Simulation summary

r2SCAN meta-GGA run on hexagonal close-packed Ru, neutral Hᵢ defect, 36-atom host supercell, chemical potentials taken from the elemental phases finished: formation energy = 0.34 eV
PET-OMat-S (machine-learned potential) run on As₂LaRu₂ (I4/mmm, no. 139), neutral La_Ru defect, 25-atom host supercell, chemical potentials taken from the elemental phases finished: formation energy = 2.22 eV
MACE-MPA-0 (machine-learned potential) run on Hf₄S₁₀Ti (P-1, no. 2), neutral V_S defect (site 2 of 5), 30-atom host supercell, chemical potentials taken from the elemental phases (remark: doubtful: it includes the strain energy of another functional's geometry) finished: formation energy = 2.74 eV
GGA-PBEsol run on C₂NbTa (R-3m, no. 166), neutral V_C defect, 28-atom host supercell, chemical potentials taken from the elemental phases finished: formation energy = 0.33 eV
GGA-PBEsol run on monoclinic HfO₂, neutral V_O defect (3-fold site), Hf-rich limit, 24-atom supercell (remark: doubtful: it includes the strain energy of another functional's geometry) finished: formation energy = 1.21 eV
r2SCAN meta-GGA run on Ga2Al2AsSb3 (R3m), neutral Ga vacancy (next to 4 Sb), 32-atom cell, from the pure elements (remark: doubtful: it includes the strain energy of another functional's geometry) finished: formation energy = 2.45 eV
optB88-vdW run on Ge₇Si (R3m, no. 160), neutral V_Ge defect (site 2 of 3), biaxially strained by +1.6% in the (111) plane, supercell of 32 atoms, silicon-rich (remark: doubtful: it includes the strain energy of another functional's geometry) finished: formation energy = 2.44 eV
PET-OMAD-S (machine-learned potential) run on InN₄Sc₂Y (P2/m, no. 10), neutral Y_In defect, 32-atom host supercell, chemical potentials taken from the elemental phases finished: formation energy = -4.00 eV
GGA-PBEsol run on LaNb₂O₈Y (C2, no. 5), neutral La_Nb defect (site 1 of 2), 24-atom host supercell, chemical potentials taken from the elemental phases finished: formation energy = 4.21 eV
GGA-PBEsol run on Ru₂Si₂Y (I4/mmm, no. 139), neutral Y_Ru defect, 25-atom host supercell, chemical potentials taken from the elemental phases finished: formation energy = 3.10 eV
PET-OMAD-S (machine-learned potential) run on AsIn₃Sb₂ (P3m1, no. 156), neutral V_As defect, 24-atom host supercell, chemical potentials taken from the elemental phases finished: formation energy = 2.06 eV
DFT-LDA run on sylvanite (AgAuTe₄), neutral Ag_Au defect, 24-atom host supercell, chemical potentials taken from the elemental phases (remark: doubtful: it includes the strain energy of another functional's geometry) finished: formation energy = 0.04 eV
GGA-PBE run on HfTiSi4 (F222), neutral Ti vacancy, 36-atom cell, from the pure elements (remark: doubtful: it includes the strain energy of another functional's geometry) finished: formation energy = 4.20 eV
PET-OMat-S+D3(BJ) (machine-learned potential) run on GeN₄SiSn (Cm, no. 8), neutral Ge_Sn defect, 28-atom host supercell, chemical potentials taken from the elemental phases finished: formation energy = -0.84 eV
DFT-LDA run on GeO₄Si (Pc, no. 7), neutral V_O defect (site 1 of 4), 24-atom host supercell, chemical potentials taken from the elemental phases finished: formation energy = 4.19 eV
DFT-LDA run on ClI₂K₃ (C2/m, no. 12), neutral V_I defect, 24-atom supercell, +2.4% in-plane biaxial strain, (11-20)-oriented in the ordered crystal's frame, pure-element reservoirs finished: formation energy = 4.13 eV
DFT-LDA run on delta3-MoN, neutral Nᵢ defect, N-rich limit, 32-atom supercell (remark: doubtful: it includes the strain energy of another functional's geometry) finished: formation energy = 6.35 eV
r2SCAN meta-GGA run on AlIn₂P₃ (P3m1, no. 156), neutral Fᵢ defect, 24-atom host supercell, chemical potentials taken from the elemental phases finished: formation energy = -2.55 eV
GGA-PBEsol run on PdPtS₂Se₂ (P-1, no. 2), neutral V_S defect (next to 2 Pt and 1 S), 24-atom host supercell, chemical potentials taken from the elemental phases (remark: doubtful: it includes the strain energy of another functional's geometry) finished: formation energy = 3.00 eV
GGA-PBEsol run on A15 Mo3Os (Pm-3n), neutral O interstitial, 32-atom cell, Os-rich finished: formation energy = -0.27 eV
GGA-PBEsol run on AlIn₂O₆Sc (P-6m2, no. 187), neutral V_Sc defect, 40-atom host supercell, chemical potentials taken from the elemental phases finished: formation energy = 13.53 eV
r2SCAN+D4 run on orthorhombic Se₂Si, neutral V_Si defect, Si-rich limit, 36-atom supercell (remark: doubtful: it includes the strain energy of another functional's geometry) finished: formation energy = 4.01 eV
r2SCAN meta-GGA run on Ge₅N₈Si (I-4, no. 82), neutral V_Ge defect (site 1 of 2), 28-atom host supercell, chemical potentials taken from the elemental phases finished: formation energy = 8.03 eV
PET-OMAD-S (machine-learned potential) run on NbP₃TaW (P3m1, no. 156), neutral P_W defect, 24-atom host supercell, chemical potentials taken from the elemental phases finished: formation energy = 2.76 eV